Calculated properties

Within r²SCAN, triclinic Nb7 Ta4 (P1̄, triclinic) is found to have a maximum first-shell bond length around niobium of 2.894 Å.
Within r²SCAN+D3(BJ), triclinic ordered NbMo₀.₅W₀.₅S₃Se (P1, triclinic) ((001) biaxial strain, ε = -3%) is found to have a maximum first-shell bond length around niobium of 2.599 Å and a lattice strain perpendicular to the (001) planes of 0.892 %.
Within HSE06, orthorhombic K1 Nb1 O3 (Amm2, orthorhombic) (P = 5 GPa) is found to have a maximum first-shell bond length around niobium of 2.121 Å and a volume strain εV of -3.725 %.
Nb3W2Mo3 (Immm) (-1% biaxial strain in the (001) plane) was studied in r²SCAN, where its maximum first-shell bond length around niobium equals 3.204 Å and its lattice strain perpendicular to the (001) planes equals 0.892 %.